hydroxylated anatase TiO2(001), with 4.7 terminal OH per nm², surface Ti atom (bonded to 5 O, and to N of the adsorbate; 1.6 Å below the adsorbate-free surface's top heavy atom; one of 2 alike) beside intact adsorbed N2H4, coverage 0.78 per nm² by PBEsol ΔSCF on r2SCAN+rVV10 geometries (remark: the real surface's full reconstruction is left out; its calibration, in a metal, may not carry over; less sure for a transition metal in a compound) -> Ti 2p3/2 BE (vs. E_vac of the adsorbate-free surface, one-point calibration to experiment) 462.96 eV
bare TiN(100), surface Ti atom (bonded to 5 N, and to C of the adsorbate; 0.1 Å above the adsorbate-free surface's top heavy atom) beside the adsorbed product of the step GaEt3 → GaEt2* + Et*, coverage 0.86 per nm² by RPBE ΔSCF on r2SCAN+rVV10 geometries (remark: its lab check passed, but had no case like this; its calibration, in a metal, may not carry over; the product may have lower forms) -> Ti 2p3/2 binding energy (referenced to the Fermi level, calibrated to one measured line) 455.01 eV
bare C54-TiSi2(001), surface Ti atom (bonded to 7 Si, and to N of the adsorbate; 0.2 Å above the adsorbate-free surface's top heavy atom) beside intact adsorbed ZrCp(NMe2)3, coverage 0.64 per nm² by RPBE ΔSCF on r2SCAN+rVV10 geometries (remark: its lab check passed, but had no case like this; the thin slab distorts; the surface is metastable, as it has a lower form; its calibration, in a metal, may not carry over; at best metastable, as a reacted form is lower) -> Ti 2p3/2 binding energy (referenced to the Fermi level, calibrated to one measured line) 454.11 eV